Computed values

Crystal	Symmetry	Case	Theory	Remark	Result
RbBa2TaO5	Immm	+1.6% biaxial strain in the (010) plane	r2SCAN meta-GGA	-	longest Ba–neighbour distance in the first coordination sphere 2.768 angstrom; ε⊥ (normal to the (010) plane) -1.196 %
BaTiO3	Amm2	+4.5% shear strain between [010] and [001]	r2SCAN meta-GGA	doubtful: two programs disagree under PBEsol	longest Ba–neighbour distance in the first coordination sphere 2.965 angstrom